Computed values

Crystal & Method & Energy from the start [eV] \\
\hline
SiO2: α-quartz with 3 O added, in charge state −2, structure dc149e & PBEsol & -1.05 \\
Si: the Si(001) surface with 1 B, 2 P and 1 H added, structure 52a1a5 & PBEsol & -1.55 \\
HfO2: the (−111) surface of monoclinic HfO2 with 1 N and 3 H added, and 2 O removed, structure 42f04b & PBEsol & -1.40 \\
SiC: 4H-SiC with 3 Cl and 1 Si added, in charge state +2, structure 9741c1 & PBEsol & -4.92 \\
Ge: germanium with 2 N and 1 Si added, in charge state +2, structure 273360 & PBEsol & -0.92 \\
BN: monolayer hexagonal BN with 3 C added and 1 N removed, structure bc6b81 & DFT-r2SCAN & -0.95 \\